First-principles data

We ran r2SCAN on a vacant Cd site complexed with Cd-site In (Va_Cd–In_Cd) in cubic CdTe (charge state -1) (remark: such values missed their lab check, which had only other elements) and found that its initial-state Te 3d core-level shift ΔEB with respect to the perfect crystal for the atom at 4.9 Å from the defect centre is 0.16 eV, its initial-state Cd 3d core-level shift ΔEB with respect to the perfect crystal for the atom at 5.1 Å from the defect centre is -0.40 eV, its Cd 3d binding-energy shift from the defect-free crystal in the initial-state approximation (average of 4 atoms 6.0 Å from the defect center) is -0.42 eV and its initial-state Cd 3d core-level shift ΔEB with respect to the perfect crystal for the atom at 6.8 Å from the defect centre is -0.43 eV.